First-principles data

rev-vdW-DF2 run on ligand-loss step (cyclo[CCHCHCHCH])Rh(COD)(ad) → cyclo[CCHCHCHCH](ad) + Rh(COD)(ad) on the (100) facet of Rh, cod: 1,5-cyclooctadiene finished: transition-state Rh–C bond length for the bond being broken = 3.12 Å, imaginary frequency of the transition state (magnitude, rigid slab) = 34 cm^-1, q_Bader(ads) at the TS = -0.10 e, change in forward activation energy on including zero-point energy = 0.04 eV
rev-vdW-DF2 run on RhCl(CO)₂* → RhCl(CO)* + CO* step on a mixed Al/Rh-terminated RhAl(110) slab carrying 4.0 co-adsorbed C₂H₅ per nm², 1.01 nm² cell finished: transition-state Rh–C bond length for the bond being broken = 2.69 Å, imaginary frequency of the transition state (magnitude, rigid slab) = 73 cm^-1, q_Bader(ads) at the TS = -1.17 e, change in forward activation energy on including zero-point energy = -0.01 eV